amorphous SiO2 with 4.1 OH groups/nm², N atom (in C7H18NSi, which has no bond to the surface; bonded to H, 2 C and Si; donating an H bond to O) of reacted trimethyl(pyrrolidino)silane (turned into C7H18NSi (with H from the slab, with no bond to the surface)), adsorbed at a surface density of 0.69 × 10¹⁴ per cm²; r²SCAN on r²SCAN+rVV10 geometries (remark: one small patch, and a learned potential made the glass; the surface is metastable, as it has a lower form; other products may be lower); Bader charge of N (ground state): -1.43 e; Bader charge of N (with the core hole, counting its charge): -1.30 e; adsorbate's gain of Bader electrons with the core hole (which overstates the charge transfer): 0.10
amorphous InGaZnO4 generated with a cooling rate of 3 K/ps, In atom (neighbours O at 2.05, 2.08, 2.08, 2.27 and 2.48 Å; nearest metal In at 3.17 Å; 4.04 Å from the defect) at an O vacancy (charge +1; the missing O was bonded to 2 In and 1 Zn; nearest metals In at 2.0 Å, In at 2.1 Å, Zn at 2.1 Å, Ga at 2.9 Å and Zn at 3.4 Å); HSE06 on r²SCAN geometries (remark: a learned potential made the glass; this form is never the stable one in HSE06); net s spin on the atom (in its PAW sphere): 0.005 electrons; net p spin on the atom (in its PAW sphere): 0.003 electrons; net d spin on the atom (in its PAW sphere): 0.001 electrons
Ru(CH2CHCHCH2)(CO)3(ads) → Ru(CH2CHCHCH2)(CO)2(ads) + CO(ads) on Ru(0001); RPBE//rev-vdW-DF2 (remark: this method puts whole depositions too far uphill); reaction energy (each species adsorbed separately): -0.37 eV
scandium monogermanide (Cmcm, No. 63), r²SCAN geometry, c < a < b setting; r²SCAN + Boltzmann transport with a constant mean free path (remark: not checked against measurements); transverse orbital magnetoresistance Δρ/ρ (averaged over three axes, with field times mean free path at 100 T nm): 0.58 %; transverse orbital magnetoresistance Δρ/ρ (averaged over three axes, with field times mean free path at 1000 T nm): 26 %; longitudinal orbital magnetoresistance Δρ/ρ (averaged over three axes, with field times mean free path at 100 T nm): 0.32 %; longitudinal orbital magnetoresistance Δρ/ρ (averaged over three axes, with field times mean free path at 1000 T nm): 14 %
the reaction Al(N(CH3)2)Br* → Al(N(CH3)2)* + Br* on Al/Sc-terminated Al3Sc(111); optB88-vdW//rev-vdW-DF2 (remark: the same calculation in rev-vdW-DF2 missed its lab check); activation barrier from the adsorbed reactant: 0.41 eV
cubic HfO2 (111) slab model (space group P-43m, 5 cation layers, no substrate), at -3% biaxial strain, bare, held to its symmetry; r²SCAN+rVV10 (remark: not checked against measurements; keeps its phase only while its symmetry is held); surface stress along the cell's 6.95 Å edge (positive if tensile): 6.24 N/m; surface stress perpendicular to the cell's 6.95 Å edge (positive if tensile): 6.22 N/m; magnitude of the shear surface stress along the cell's 6.95 Å edge: 0.01 N/m
atomic H adsorbed on GaN(0001), with H on three in four of the top Ga atoms, adsorbate surface density 0.95 × 10¹⁸ m⁻²; RPBE-D3//r²SCAN+rVV10 (remark: not checked against measurements; the slab has an unscreened polarization field; at best metastable, as a reacted form is lower in r2SCAN+rVV10; a bond of the surface opens); adsorption energy (negative if bound): -1.20 eV; adsorption energy (against half a free H2 molecule): 1.09 eV
OSG network (SiCOH) of composition Si30C10O55H30 with a third as many CH3 groups as silicon atoms, one HF molecule; PBE0-D3(BJ) on r²SCAN+rVV10 geometries (remark: not checked against measurements; the glass is a bond-switching model; in some cells a lower path may be missing, or the gas only turns or shifts at the saddle); barrier to permeation (highest point of the easiest path through the glass, relative to the free gas, median over 5 cells): -0.12 eV; barrier to diffusion (highest point of the easiest path through the glass, relative to the lowest site, median over 5 cells): 0.39 eV
monoclinic (P21/c) Hf0.5Zr0.5O2 with Sc on 6.25% of the cation sites and compensating vacancies on 1.56% of the O sites, clamped to the polar phase's (001) plane at -1% biaxial strain, in its own lowest orientation, one quasi-random Hf15Zr15Sc2O63 cell; LDA (remark: not checked against measurements); mean static permittivity (at fixed strain): 17.7; static permittivity normal to the film (at fixed strain, with its long axis along the film's normal and its twofold axis in the film's plane): 15.1; mean optical permittivity: 5.12; lowest principal static permittivity (at fixed strain): 14.9; middle principal static permittivity (at fixed strain): 18.6; highest principal static permittivity (at fixed strain): 19.5
the gas-phase dissociative ionization e⁻ + HNsBu2 → NsBu2 + H⁺ + 2 e⁻, parent molecule: di-sec-butylamine; r²SCAN-D4//ωB97X-D3(BJ); thermochemical threshold energy at 0 K: 17.26 eV
SiH2OC(CF3)(CHC(CF3)(O)) adsorbate on Cu(111); rev-vdW-DF2 (remark: some starts fell apart, so it may be short-lived); longest Si-H bond length within the adsorbate: 1.58 Å; longest C-F bond length within the adsorbate: 1.36 Å
H interstitial near the amorphous HfO2/amorphous In2O3 interface, depth of 0.9 Å in amorphous HfO2 from interface 2, 1 O neighbor(s) in charge state +1, 2 In neighbor(s) in charge state -1; r²SCAN (remark: one site in one model; one charge is only metastable; not converged with the cell's size; the same calculation in HSE06 missed its lab check); transition level above valence band of amorphous In2O3 (+1/-1): 3.06 eV
CuAu-I Ga0.5Al0.5As, point defect Sn_Ga, ordered alloy; HSE06 + a hydrogenic model with r²SCAN's band mass (remark: not converged with the cell's size; this method missed its lab check); transition level above valence band (+1/0): 1.83 eV; transition level below conduction band (+1/0): 0.02 eV
the gas-phase dissociative ionization e⁻ + NOI → NO + I⁺ + 2 e⁻; B2GP-PLYP-D3(BJ)//ωB97X-D3(BJ) (remark: not checked against measurements); thermochemical threshold energy at 0 K: 10.82 eV
anti-aligned bilayer ZrSe2 under interlayer sliding (initial stacking AbC AcB, final stacking AbC BaC), 2 GPa pressure applied perpendicular to the layers, first letter is the lowest site, anion sites in capitals; optB86b-vdW (remark: not checked against measurements; sensitive to the choice of valence shells); sliding barrier: 24.88 meV per unit cell; sliding barrier per area: 2.029 meV/Å²; peak interlayer shear stress: 468 MPa
cubic SrTiO3 (Pm-3m), P on Sr's site; DD-RSH-CAM; transition level above valence band (+3/+1): 3.18 eV; transition level below conduction band (+3/+1): 1.09 eV
Ru occupying Ti sites at the (011) twin plane in C54 TiSi2, coverage of 0.88 solute atoms per nm², with c the longest axis and a the shortest; PBEsol + Landauer transport (remark: the same calculation in r2SCAN missed its lab check on pure metals' clean boundaries; the solute hardly binds there; the solute's site lies off the boundary plane; may not be converged); specific resistance added to the clean boundary's: 0.388 fΩ m²; specific resistance: 1.17 fΩ m²; mean electron reflection probability: 41.7 %; Landauer conductance per area: 0.3564 ×10¹⁵ S/m²
zinc blende GeSi (F-43m), gadolinium atom occupying a germanium lattice site; r²SCAN; Bader charge of the Gd atom (defect charge +1): 1.49 e; Bader charge of the Gd atom (defect charge 0): 1.49 e; Bader charge of the Gd atom (defect charge -1): 1.51 e
gas-phase DEA channel V(NH2) + e⁻ → V⁻ + NH2; B2GP-PLYP-D3(BJ)//ωB97X-D3(BJ) (remark: not checked against measurements); thermochemical threshold energy at 0 K: 2.91 eV
strontium- and germanium-codoped wurtzite AlN, with 4.17% and 4.17% of cation sites occupied, respectively, unstressed single-domain crystal, disorder represented by a single Al44Sr2Ge2N48 quasirandom cell; LDA (remark: not checked against measurements); piezoelectric constant e33: 1.61 C/m²; piezoelectric constant e31: -0.57 C/m²; piezoelectric constant e15: -0.41 C/m²; piezoelectric constant e31,f of a clamped film: -1.09 C/m²
a-In-Ga-O (cation ratio In:Ga = 1:1), O vacancy (charge +1; the missing O was bonded to 1 In and 2 Ga; nearest metals Ga at 1.9 Å, Ga at 2.0 Å, In at 2.5 Å, In at 2.9 Å and Ga at 3.2 Å); HSE06 (remark: not checked against measurements; a learned potential made the glass; it may ionize in a larger cell); energy relative to the mean of the two neighbouring charge states (positive if this form is never stable): 1.10 eV
α-alumina, nearest-neighbor N_O–C_O pair, charge +1, spin 1, about C1 symmetry, nucleus: O with 4 Al at 1.84 to 2.00 Å, 2.74 Å from the atom with the most spin; HSE06 (remark: the ground state is unsure); principal ¹⁷O hyperfine value (smallest in size): -6.13 MHz; principal ¹⁷O hyperfine value (middle in size): -6.24 MHz; principal ¹⁷O hyperfine value (largest in size): -15.0 MHz; core-polarization part of the isotropic ¹⁷O hyperfine coupling: 2.10 MHz
gaseous GaHMeCl⁻, doublet, anion of: chlorohydrido(methyl)gallium; ωB97X-D3(BJ); zero-point energy: 1.149 eV; lowest harmonic wavenumber: 107 cm-1; highest harmonic wavenumber: 3121 cm-1
gaseous As(SH), name: (sulfanyl)arsenic; PBE0-D3(BJ)//ωB97X-D3(BJ) (remark: not checked against measurements); vertical ionization energy: 8.32 eV; adiabatic ionization energy: 8.22 eV; vertical electron affinity: 1.21 eV; adiabatic electron affinity: 1.28 eV; anion vertical detachment energy: 1.31 eV
gas-phase dissociative electron attachment e⁻ + CrCp2 → CrCp + Cp⁻; r²SCAN-D4//ωB97X-D3(BJ) (remark: not checked against measurements); thermochemical threshold energy at 0 K: 2.34 eV
one Zn adatom on freestanding monolayer h-BN with a ring vacancy of six atoms whose 6 edge atoms each bear one H; rev-vdW-DF2 on r²SCAN+rVV10 geometries (remark: the same calculation in r2SCAN+rVV10 missed its lab check); binding energy (at its deepest site, against the free atom, positive if bound): 0.11 eV; energy relative to the free atom (at the transition state for passing through): 1.39 eV; energy relative to an adatom on the pristine sheet (at its deepest site): 0.01 eV; energy relative to an adatom on the pristine sheet (at the transition state for passing through): 1.51 eV
Cu at the coincidence boundary between Mo (001) and TiN (001), most stable solute position, Γ = 1/0.79 atoms/nm², 8:9 interface supercell, twisted by 45°, TiN lattice strained -0.7% and -0.7%; r²SCAN (remark: an idealized interface, with no sites tried inside the TiN); shortest Cu-Ti distance from the solute: 2.55 Å; shortest Cu-Mo distance from the solute: 2.63 Å; shortest Cu-N distance from the solute: 3.40 Å; Bader charge of the Cu solute: -0.76 e; Voronoi volume of the Cu solute: 15.1 Å³
reaction CO2* → CO* + O* on Al/Ni-terminated NiAl(110) precovered with 4.3 CO per nm², in-plane cell area 0.94 nm²; harmonic transition-state theory on RPBE//rev-vdW-DF2 (remark: the saddle is mainly another motion than the bond's breaking; the reactant is unbound in this method, so this means little); log10 of the forward rate constant in s⁻¹ (200 °C): 8.8; log10 of the forward rate constant in s⁻¹ (300 °C): 9.5; log10 of the forward rate constant in s⁻¹ (400 °C): 10.0
tetragonal (P42/nmc) ZrO2 with La on 12.5% of the cation sites and compensating vacancies on 3.12% of the O sites, clamped to the polar phase's (111) plane at 0% biaxial strain, in its own lowest orientation, one quasi-random Zr28La4O62 cell; r²SCAN (remark: not checked against measurements; the tetragonal cell is distorted, and is tetragonal only on average); mean optical permittivity: 4.97
amorphous oxide with a metal composition of In:Ga:Zn = 5:1:3, O atom (bonded to 2 In and 1 Ga; 2.54 Å from the defect) at interstitial H (charge -1; as H on metal; nearest metals Zn at 1.7 Å, Zn at 1.8 Å, Zn at 1.9 Å, In at 3.3 Å and In at 3.3 Å); LAK on r²SCAN geometries (remark: such values missed their lab check; a learned potential made the glass; usually not the lowest form at this charge); quadrupole coupling C_Q of ¹⁷O: 5.00 MHz
CH2CHC(O)CHCCHC adsorbed on Rh(111); optB88-vdW//rev-vdW-DF2 (remark: the same calculation in rev-vdW-DF2 missed its lab check); formation energy (against CH4(g), H2O(g) and H2(g)): 6.98 eV
SiGe (F-43m) with Ga on 6.25% of the Si sites (1.5×10²¹ cm⁻³), ordered alloy, periodic array of neutral dopants, at the undoped r2SCAN lattice, no spin-orbit coupling; r²SCAN (remark: not checked against measurements); shift of the valence band edge on doping (aligned at the host's cores): 0.191 eV; spectral weight kept by the valence band edge: 95 %; share of the valence band edge on Ga: 5.6 %; shift of the conduction band edge on doping (aligned at the host's cores): 0.111 eV; spectral weight kept by the conduction band edge: 98 %; share of the conduction band edge on Ga: 2.5 %